Computed values

At the PBEsol level, the (100) surface plane of ordered W0.5Mo0.5Si2 (space group C2/m) (thickness t = 3.9 Å) shows a surface energy of 2.7 J/m².

According to PET-MAD-S 1.6 (machine-learned potential), a neutral S-on-Se antisite (site 1 of 2) in Ge4SSe2Te (space group Pm) (32-atom cell, from the pure elements) (remark: doubtful: it includes the strain energy of another functional's geometry) has a defect formation energy of -0.1 eV.

According to PET-OMat-S (machine-learned potential), NaAgClBr (space group R3m) has an energy of formation of -1.2 eV per atom.

At the PET-MAD-S 1.6 (machine-learned potential) level, the (110) surface plane of KHg2 (space group Imma) (thickness t = 10.8 Å) shows a surface energy of 0.3 J/m².

At the PBEsol level, the (100) surface of Ag2PdSn (space group Pmmn) (4.7 Å film) shows a calculated band gap of 0.0 eV.

According to PBE, WSeTe (space group P63mc) (remark: doubtful: it includes the strain energy of another functional's geometry) has an energy of formation of -0.3 eV per atom.

According to PET-MAD-S 1.6 (machine-learned potential), the (100) surface plane of Ga2AlNAs2 (space group I-4m2) (thickness t = 7.5 Å) has a surface energy of 0.6 J/m².

According to LDA, the (100) surface plane of HfNiGeSi (space group Pmn2_1) (thickness t = 5.8 Å) (remark: doubtful: it includes the strain energy of another functional's geometry) has a surface energy of 1.6 J/m².

At the PBE level, the (001) surface plane of η-AuSn4 (space group Ccce) (thickness t = 9.8 Å) shows a surface energy of 0.4 J/m².

At the LDA level, the (100) surface plane of FeNiB2 (space group Pmn2_1) (thickness t = 7.7 Å) (remark: doubtful) shows a work function of 5.3 eV.

According to MACE-MPA-0 (machine-learned potential), Te-site Bi (site 2 of 4) in ordered W0.25Mo0.75SeTe (space group P3m1) (1 in every 12 substituted) (remark: doubtful: it includes the strain energy of another functional's geometry) has a substitution energy of 1.1 eV.

According to PBEsol, Hf3Mo2WC3N3 (space group P31m) has a calculated band gap of 0.0 eV.